Within r2SCAN, at 0 K, by one route, Ba2MoO5 in Pna21 is found to have a spontaneous polarization Ps of 25.8 μC cm⁻². Within r2SCAN, at 0 K, by one route, alpha-caesium molybdate is found to have a spontaneous polarization Ps of 0 μC cm⁻².